GGA-PBEsol run on BaAlGeH (space group P3m1), +2% biaxial strain in (0001), no Poisson relaxation finished: total energy per atom referenced to zero strain = 7.496 meV/atom, average of the two in-plane principal stresses (tension taken as positive) = 2.874 GPa
GFN1-xTB (tight binding) run on 6H-SiC (space group P63mc), -0.8% uniaxial strain along [0001] finished: total energy per atom referenced to zero strain = 0.967 meV/atom, uniaxial stress (tension positive) = -3.439 GPa
r2SCAN+D3(BJ) run on rutile tin dioxide (space group P4_2/mnm), -4.5% biaxial strain in (001), no Poisson relaxation finished: total energy per atom referenced to zero strain = 79.48 meV/atom, average of the two in-plane principal stresses (tension taken as positive) = -25.43 GPa
PET-MAD-S 1.6 (machine-learned potential) run on antifluorite lithium selenide, -1% axial strain in the [111] direction finished: total energy per atom referenced to zero strain = 0.339 meV/atom, uniaxial stress (tension positive) = -0.657 GPa
SevenNet-0 (machine-learned potential) run on rock-salt hafnium nitride (space group Fm-3m), (001) plane strained biaxially by +2% finished: total energy per atom referenced to zero strain = 14.07 meV/atom, average of the two in-plane principal stresses (tension taken as positive) = 9.254 GPa
WC run on LiC (space group Immm), +1.6% biaxial strain in (001), no Poisson relaxation finished: total energy per atom referenced to zero strain = 2.341 meV/atom, average of the two in-plane principal stresses (tension taken as positive) = 1.967 GPa
GGA-PBEsol run on Ge2Si (space group I4_1/amd), (001) plane strained biaxially by +2% finished: total energy per atom referenced to zero strain = 7.339 meV/atom, average of the two in-plane principal stresses (tension taken as positive) = 2.622 GPa
r²SCAN run on fluorite CdF2 (space group Fm-3m), +1.6% biaxial strain in the (001) plane finished: total energy per atom referenced to zero strain = 3.672 meV/atom, average of the two in-plane principal stresses (tension taken as positive) = 3.185 GPa
r²SCAN run on ordered Mg0.5Zn0.5O (space group P3m1), +1.5% axial strain in the [0001] direction finished: total energy per atom referenced to zero strain = 1.047 meV/atom, uniaxial stress (tension positive) = 2.017 GPa
MEAM (force field) run on osbornite (titanium nitride), +1.2% axial strain in the [001] direction finished: total energy per atom referenced to zero strain = 2.465 meV/atom, uniaxial stress (tension positive) = 6.860 GPa
SevenNet-0 (machine-learned potential) run on PdTe2 (space group P-3m1), +1.6% biaxial strain in the (0001) plane, other dimensions held finished: total energy per atom referenced to zero strain = 4.129 meV/atom, average of the two in-plane principal stresses (tension taken as positive) = 1.558 GPa
PET-MAD-S 1.6+D3(BJ) (machine-learned potential) run on rock-salt strontium sulfide (space group Fm-3m), (111) plane strained biaxially by +4.5% finished: total energy per atom referenced to zero strain = 30.96 meV/atom, average of the two in-plane principal stresses (tension taken as positive) = 3.857 GPa